Calculated properties

- single-silanol-terminated (101) surface of α-cristobalite SiO2 with a hydroxyl density of 4.9 nm⁻², etch step (*O)Si(OH)3 + H2O(g) + NH3(g) → *OH + NH3(g) + Si(OH)4(g) (H2O breaking the last Si-O back bond, with NH3 as the proton's relay; once the site has reacted with 2 H2O), in-plane cell area of 1.63 nm²: rev-vdW-DF2//r2SCAN+rVV10 (remark: not checked against measurements) combined adsorption energy E_ads of both molecules in the pre-reaction complex (negative if favourable) -1.28 eV, E(separated products) − E(separated reactants) 0.61 eV, relative energy of the adsorbed product state (separated reactants = 0) -0.97 eV, ΔE for desorbing both volatile reaction products 1.58 eV
- mono-H-terminated Si(111), one H per top-layer Si, etch step (*Si)3SiH + H2O(g) + H2O(g) → (*Si)2SiH(OH) + *SiH + H2O(g) (H2O breaking the Si-Si back bond, with a second H2O as the proton's relay), cell area 1.15 nm²: ωB97M-V//r2SCAN+rVV10 (remark: not checked against measurements) combined adsorption energy of the two reactant molecules before reaction (negative = exothermic) -0.48 eV, E_rxn, isolated reactants to isolated products 0.06 eV, reaction energy with products still adsorbed, relative to the separated reactants -0.30 eV, E_des of the gaseous product 0.36 eV
- Si0.5Ge0.5(100)(2×1) with one H per dimer atom, etch step (*Ge)2(*SiH)GeH + H2O(g) + H2O(g) → (*Ge)2(*SiH)Ge(OH) + H2(g) + H2O(g) (H2O replacing H, with a second H2O as the proton's relay), cell area 1.22 nm²: r2SCAN+rVV10 (remark: not checked against measurements; one random arrangement of the alloy) combined adsorption energy of the two reactant molecules before reaction (negative = exothermic) -0.66 eV, E_rxn, isolated reactants to isolated products 0.00 eV, reaction energy with products still adsorbed, relative to the separated reactants -0.56 eV, energy change on desorption of both gaseous products 0.56 eV
- β-Si3N4(0001) with 6.0 × 10¹⁴ NH2/cm² and 6.0 × 10¹⁴ NH/cm², etch step (*N)2(*NH)HfF + HF(g) + H2O(g) → (*N)2HfF2···*NH2 + H2O(g) (HF adding across the Hf-N back bond (to *NH), with H2O as the proton's relay; Hf in place of the reacting Si atom; the site also has a dative bond to *NH), in-plane cell area of 1.50 nm²: rev-vdW-DF2//r2SCAN+rVV10 (remark: not checked against measurements) combined adsorption energy E_ads of both molecules in the pre-reaction complex (negative if favourable) -1.18 eV, E(separated products) − E(separated reactants) -1.53 eV, relative energy of the adsorbed product state (separated reactants = 0) -1.87 eV, desorption energy of the gas-phase product 0.34 eV
- (111) surface of germanium with every outermost atom terminated by a single chlorine atom, etch step (*Ge)3GeCl + H2O(g) + H2O(g) → (*Ge)3Ge(OH) + HCl(g) + H2O(g) (H2O replacing Cl, with a second H2O as the proton's relay), in-plane cell area of 1.25 nm²: HSE06-D3(BJ)//r2SCAN+rVV10 with a ωB97M-V cluster correction (remark: not checked against measurements) combined adsorption energy E_ads of both molecules in the pre-reaction complex (negative if favourable) -0.42 eV, E(separated products) − E(separated reactants) 0.56 eV, relative energy of the adsorbed product state (separated reactants = 0) -0.03 eV, ΔE for desorbing both volatile reaction products 0.59 eV